Calculated properties

2-atom antimony cluster supported on bare β-Si3N4(0001), lowest total energy among the structures sampled, no cluster-surface reaction | HSE06+D3(BJ)//r2SCAN+rVV10 (remark: the same calculation in r2SCAN+rVV10 missed its lab check; the surface is metastable, as it has a lower form) | binding energy per atom against isolated adatoms (positive if bound): 0.76 eV | energy to detach one atom as an isolated adatom: 1.52 eV | binding energy per atom against free atoms (positive if bound): 4.00 eV
Co_4/m-HfO2(-111) with 2.3 terminal OH/nm² and 2.3 bridging OH/nm², lowest total energy among the structures sampled, no cluster-surface reaction | PBEsol (remark: the same calculation in r2SCAN+rVV10 missed its lab check) | binding energy per atom against isolated adatoms (positive if bound): 0.76 eV | energy per atom relative to the bulk metal: 2.19 eV | binding energy per atom against free atoms (positive if bound): 3.63 eV | energy to split into adsorbed clusters of 2 and 2 atoms: 1.99 eV
a 3-atom Mg cluster on monolayer 1T-SnS2, lowest form found, including any reaction with the surface | rev-vdW-DF2 (remark: the same calculation in r2SCAN+rVV10 missed its lab check; it reacts with the surface, and a lower structure may well be missing) | binding energy per atom against isolated adatoms (positive if bound): 0.57 eV | energy per atom relative to the bulk metal: -1.42 eV | binding energy per atom against free atoms (positive if bound): 2.79 eV
Ta5 cluster adsorbed on monolayer MoTe2, lowest total energy among the structures sampled, no cluster-surface reaction | rev-vdW-DF2 (remark: the same calculation in r2SCAN+rVV10 missed its lab check; rests on an intact structure that is metastable against reacting with the surface) | binding energy per atom against isolated adatoms (positive if bound): 3.12 eV | energy to detach one atom as an isolated adatom: 4.38 eV | energy to split into adsorbed clusters of 3 and 2 atoms: 5.61 eV
6-atom Co cluster on the bare RuAl(110) surface, lowest total energy among the structures sampled, no cluster-surface reaction | r2SCAN+rVV10 (remark: this method missed its lab check; the program warned about an electronic state; the slab's magnetism may be an artefact; a cluster changed between flat and heaped in this method) | binding energy per atom against isolated adatoms (positive if bound): 0.37 eV | energy to detach one atom as an isolated adatom: 0.62 eV | binding energy per atom against free atoms (positive if bound): 4.38 eV | energy to split into adsorbed clusters of 3 and 3 atoms: 1.36 eV
Co_4 adsorbed on pristine rutile TiO2(110), lowest total energy among the structures sampled, no cluster-surface reaction | rev-vdW-DF2 (remark: the same calculation in r2SCAN+rVV10 missed its lab check; an atom lies within the surface; includes the cost of raising sunken adatoms to the surface; another search's cluster is lower in this method; depends on the slab's thickness) | binding energy per atom against isolated adatoms (positive if bound): 0.08 eV
supported Cu_5 cluster on bare m-WO3(001), lowest total energy among the structures sampled, no cluster-surface reaction | r2SCAN+rVV10 (remark: this method missed its lab check) | binding energy per atom against isolated adatoms (positive if bound): -0.40 eV | energy to detach one atom as an isolated adatom: -0.63 eV | energy per atom relative to the bulk metal: 1.04 eV | binding energy per atom against free atoms (positive if bound): 3.10 eV | energy to split into adsorbed clusters of 3 and 2 atoms: -0.15 eV
Bi6 cluster adsorbed on monolayer MoSe2, lowest total energy among the structures sampled, no cluster-surface reaction | HSE06+D3(BJ)//r2SCAN+rVV10 (remark: the same calculation in r2SCAN+rVV10 missed its lab check) | binding energy per atom against isolated adatoms (positive if bound): 1.80 eV | binding energy per atom against free atoms (positive if bound): 2.39 eV | energy to split into adsorbed clusters of 4 and 2 atoms: 1.49 eV
Zn_4 on tetragonal W2N (β-Mo2N type), clean (001) surface, lowest total energy among the structures sampled, no cluster-surface reaction | PBEsol (remark: the same calculation in r2SCAN+rVV10 missed its lab check; the surface is metastable, as it has a lower form) | binding energy per atom against isolated adatoms (positive if bound): 0.02 eV | energy to detach one atom as an isolated adatom: 0.31 eV | energy per atom relative to the bulk metal: -0.45 eV | binding energy per atom against free atoms (positive if bound): 2.03 eV | energy to split into adsorbed clusters of 2 and 2 atoms: 1.24 eV
a 4-atom Nb cluster on monolayer WSe2, lowest form found, unreacted with the surface | rev-vdW-DF2 (remark: the same calculation in r2SCAN+rVV10 missed its lab check; the intact adatom is only metastable) | binding energy per atom against isolated adatoms (positive if bound): 2.45 eV | energy to detach one atom as an isolated adatom: 3.48 eV
cluster of 4 Ag atoms on adsorbate-free Ge(100) in the p(2×2) buckled-dimer reconstruction, lowest total energy among the structures sampled, no cluster-surface reaction | rev-vdW-DF2 (remark: the same calculation in r2SCAN+rVV10 missed its lab check; may include a change of the surface itself) | binding energy per atom against isolated adatoms (positive if bound): 0.22 eV
4-atom Mg cluster on the bare AlN(10-10) surface, lowest total energy among the structures sampled, no cluster-surface reaction | r2SCAN+rVV10 (remark: this method missed its lab check; a much lower form may have been missed; the flat form isn't level) | binding energy per atom against isolated adatoms (positive if bound): 0.22 eV | energy to detach one atom as an isolated adatom: 0.70 eV | energy per atom relative to the bulk metal: 0.06 eV | binding energy per atom against free atoms (positive if bound): 1.75 eV | energy to split into adsorbed clusters of 2 and 2 atoms: 0.49 eV
Nb_2 on F-terminated TiN(111), F filling every site of the next N layer, lowest energy found, reactions with the surface allowed | r2SCAN+rVV10 (remark: this method missed its lab check; it reacts with the surface, and a lower structure may well be missing; an idealized termination) | binding energy per atom against isolated adatoms (positive if bound): 1.26 eV | energy per atom relative to the bulk metal: 2.90 eV | binding energy per atom against free atoms (positive if bound): 3.86 eV
4-atom Pt cluster on the bare TiC(100) surface, lowest total energy among the structures sampled, no cluster-surface reaction | RPBE (remark: the same calculation in r2SCAN+rVV10 missed its lab check) | binding energy per atom against isolated adatoms (positive if bound): 0.41 eV | energy to detach one atom as an isolated adatom: 0.54 eV | energy per atom relative to the bulk metal: 0.48 eV | binding energy per atom against free atoms (positive if bound): 4.35 eV | energy to split into adsorbed clusters of 2 and 2 atoms: 0.79 eV
a 4-atom Fe cluster on Ta(110), lowest form found, unreacted with the surface | RPBE (remark: the same calculation in r2SCAN+rVV10 missed its lab check) | binding energy per atom against isolated adatoms (positive if bound): 0.12 eV | energy to detach one atom as an isolated adatom: 0.21 eV | energy per atom relative to the bulk metal: 0.17 eV | binding energy per atom against free atoms (positive if bound): 4.10 eV | energy to split into adsorbed clusters of 2 and 2 atoms: 0.32 eV
Mn ad-cluster of 3 atoms on Ir(111), lowest total energy among the structures sampled, no cluster-surface reaction | r2SCAN+rVV10 (remark: this method missed its lab check) | binding energy per atom against isolated adatoms (positive if bound): 0.03 eV | energy to detach one atom as an isolated adatom: 0.15 eV | binding energy per atom against free atoms (positive if bound): 3.98 eV